Computed values

A surface Hf atom (bonded to 5 O, and to F of the adsorbate; 0.8 Å below the adsorbate-free surface's top heavy atom) beside intact adsorbed XeF2 on bare (001) surface of monoclinic HfO2 (coverage 0.95 per nm²) was studied in PBEsol ΔSCF on r2SCAN+rVV10 geometries (remark: its lab check passed, but had no case like this; the surface is metastable, as it has a lower form; at best metastable, as a reacted form is lower; less sure for a transition metal in a compound), where its XPS chemical shift of Hf 4f7/2 from the substrate component equals 0.17 eV.